r2SCAN+rVV10//rev-vdW-DF2 run on cyclo[C(CH2CH3)(O)CHCHCHCH]* + O* → cyclo[C(CH2CH3)(O)CHCCHCH]* + OH* on Rh(211) (remark: the same calculation in rev-vdW-DF2 missed its lab check; a lower minimum lies just before the saddle; the slab's lower magnetic state isn't used) finished: E_TS − E_IS, with the reactants adsorbed separately as the initial state = 0.87 eV
DFT-PBEsol run on alpha-cristobalite SiO2 (101) surface carrying 4.9 × 10¹⁴ single silanols/cm², band of the Si-H stretch of SiH3 bonded to O (the lower in wavenumber of 2 such; one mode per cell) at the reacting site before the step O-SiH3* + H2O → O-SiH2(OH)* + H2 (earlier: SiH3(NiPr2) binds at O-H and loses NiPr2 as HNiPr2), cell area 1.6 nm² finished: average length of the bonds undergoing the stretching vibration = 1.507 Å
DFT (r2SCAN) run on amorphous In-Zn oxide (In:Zn = 1:5), O atom (of a hydroxyl; neighbours Zn at 2.02 Å (which has 4 O), Zn at 2.04 Å (4 O), Zn at 2.20 Å (5 O); H at 0.972 Å; 0.97 Å from the defect) at interstitial H (charge +1; as a hydroxyl; nearest metals Zn at 2.4 Å, Zn at 2.4 Å, Zn at 2.6 Å, Zn at 2.7 Å and Zn at 2.7 Å) (remark: not checked against measurements; a learned potential made the glass; without the cell's charged background, about 0.2 eV higher per unit of positive charge; with the core hole its sign may differ) finished: O 1s binding energy shift in the initial-state approximation, relative to the O mean in the pristine film = 1.07 eV, change in the atom's initial-state O 1s binding energy on introducing the defect = 1.57 eV
rev-vdW-DF2//r2SCAN+rVV10 run on bare tungsten(110), tetrakis(dimethylamido)zirconium adsorbed on a full inhibitor layer of bis(dimethylamino)dimethylsilane (bound by SiMe2(NMe2)2 → SiC4H12N* + C2H6N*; 1.3 per nm²), 1.48 nm² supercell (remark: not checked against measurements) finished: molecular adsorption energy, E(surface + molecule) − E(surface) − E(molecule) = -0.67 eV
optB88-vdW//rev-vdW-DF2 run on Cu(acac)2 adsorbed on Al-terminated θ-CuAl2(001) precovered with 1.6 CH3CH(CH2)CH3 per nm², 1.83 nm² cell, acac: acetylacetonate (remark: the same calculation in rev-vdW-DF2 missed its lab check on clean surfaces; a bond is so stretched that an adsorbate may be little more than its pieces; the layer rearranges into a lower form than its reference; a pose with a barely broken bond is lower; an adsorbed state may be short-lived; it may split as it lands; it binds differently on the clean surface) finished: adsorption energy relative to that on the clean surface (positive = destabilized) = -0.04 eV
DFT (r2SCAN) run on Ga-doped monoclinic Hf0.5Zr0.5O2 (P21/c) with Ga on 6.25% of cation sites and charge-compensating vacancies on 1.56% of O sites, ε_xx = ε_yy = 0% referred to the polar phase's (001) plane, this phase's own lowest-energy orientation, one SQS realization, Hf15Zr15Ga2O63 (remark: not checked against measurements) finished: direction-averaged clamped-strain static permittivity = 18.8, out-of-plane static permittivity at fixed strain, long axis along the film normal and twofold axis in plane = 16.1, average ion-clamped dielectric constant ε_∞ = 4.67, lowest principal static κ at fixed strain = 15.8, intermediate principal static dielectric constant at constant strain = 19.9, highest principal component of the static clamped-strain permittivity = 20.7
ωB97M-V without VV10//ωB97X-D3(BJ) run on gaseous B(O)H, name: hydridooxoboron finished: μ_tot = 2.81 D
transition-state theory on optB88-vdW//r2SCAN+rVV10 run on bare ruthenium(0001), reaction Ru(tmm)(CO)3 → Ru(tmm)(CO)2* + CO* (Ru(tmm)(CO)3 = tricarbonyl(trimethylenemethane)ruthenium) at a full inhibitor layer of pivalic acid (bound by tBuCOOH → C5H9O2* + ½ H2; 3.8 per nm²), less one molecule per cell,, 10 Pa gas pressure, 1.57 nm² cell (remark: not checked against measurements; from a constrained structure, not a true saddle; the inhibitors move aside, over an unknown barrier; the rate leaves out the wait in a deeper state, so may be far too fast; the top may be a constrained point on the way into the layer; with estimated vibrations) finished: lg(r_net / s⁻¹) per site, competing pathways excluded, T = 150 °C = -2.8, lg(r_net / s⁻¹) per site, competing pathways excluded, T = 250 °C = -2.6, lg(r_net / s⁻¹) per site, competing pathways excluded, T = 350 °C = -2.4
B2GP-PLYP-D3(BJ)//ωB97X-D3(BJ) run on the gas-phase dissociative ionization e⁻ + SiOBr → SiO⁺ + Br + 2 e⁻ (remark: not checked against measurements) finished: thermodynamic threshold energy at 0 K = 12.83 eV
ωB97M-V//ωB97X-D3(BJ) run on gas-phase dissociative electron attachment e⁻ + LaH(vinyl)2 → LaH(vinyl) + C2H3⁻ (remark: not checked against measurements) finished: thermodynamic threshold energy at 0 K = 2.79 eV
scalar-relativistic r2SCAN run on pair of neutral Y and Sb atoms in vacuum, lowest state identified, negative values mean the antimony end is negative finished: dipole moment at R = 1.3 Å = -1.76 D, dipole moment at R = 1.4 Å = -1.93 D, dipole moment at R = 1.5 Å = -1.96 D, dipole moment at R = 1.6 Å = -1.82 D, dipole moment at R = 1.8 Å = -1.63 D, dipole moment at R = 2 Å = -3.37 D
HSE06-D3(BJ)//r2SCAN+rVV10 run on GaF3(01-12) slab at its fivefold-coordinated site, reaction Ga(OCH3)2* + F* + CH3OH(g) → Ga(OCH3)3* + HF(g) at a top Ga atom (originally bonded to 5 F), 2.01 nm² surface cell (remark: not checked against measurements; a state may be metastable) finished: reaction energy for uptake of the ligand = 0.65 eV